ordered Cd₀.₅Hg₀.₁₂₅Zn₀.₃₇₅Se (space group P3m1), antimony dopant on a selenium site (site 4 of 8), 1 out of 24 by r2SCAN → energy of substitution 2.6 eV
Sr₂Pt₄CuAl₃ (space group P-4m2), lithium dopant on a copper site, 1 out of 4 by MACE-MPA-0 (machine-learned potential) → energy of substitution -0.6 eV
BaCoGa4 (space group Pmma), Au substituting for Co, 1 in 4 by LDA (remark: doubtful: it includes the strain energy of another functional's geometry) → energy of substitution 0.2 eV
GeCu2O4 (space group Fddd), Pd substituting for Cu, 1 in 8 by PBEsol → energy of substitution 0.6 eV
Zr₄RhGe (space group I422), antimony dopant on a germanium site, 1 out of 4 by rev-vdW-DF2 (remark: doubtful: it includes the strain energy of another functional's geometry) → energy of substitution 0.6 eV
ordered YTe₀.₅Se₀.₅ (space group P4mm), bromine dopant on a tellurium site, 1 out of 8 by SevenNet-0 (machine-learned potential) → energy of substitution 0.5 eV
Nb₅Ge₃ (space group Fmmm), beryllium dopant on a germanium site (10-fold site), 1 out of 12 by PBEsol → energy of substitution 1.5 eV
NbW6Mo (space group Cmmm), Hf substituting for W (site 2 of 3), 1 in 24 by r2SCAN → energy of substitution 0.1 eV
NbRhAs2 (space group Pnma), Ni substituting for Rh, 1 in 8 by r2SCAN → energy of substitution 0.4 eV
SnBiSe (space group P3m1), lead dopant on a bismuth site (next to 3 Bi and 3 Se), 1 out of 8 by r2SCAN+rVV10 → energy of substitution 0.1 eV
CuHgF₅ (space group P-1), bromine dopant on a fluorine site (next to 2 Cu), 1 out of 20 by r2SCAN (remark: doubtful: it includes the strain energy of another functional's geometry) → energy of substitution 2.0 eV
lithium niobite (LiNbO₂), tungsten dopant on a niobium site, 1 out of 8 by MS0 (remark: doubtful: it includes the strain energy of another functional's geometry) → energy of substitution 3.9 eV
chalcopyrite copper aluminium ditelluride, beryllium dopant on an aluminum site, 1 out of 8 by r2SCAN (remark: doubtful) → energy of substitution 0.7 eV
ordered In₀.₁₂₅Al₀.₈₇₅As (space group Pmm2), zinc dopant on an indium site, 1 out of 4 by r2SCAN+rVV10 → energy of substitution 0.7 eV
wurtzite MgSe (space group P63mc), Na substituting for Mg, 1 in 18 by r2SCAN → energy of substitution 2.5 eV
tetragonal BaTiO3 (space group P4mm), Y substituting for Ba, 1 in 8 by AM05 (remark: doubtful: it includes the strain energy of another functional's geometry) → energy of substitution -0.4 eV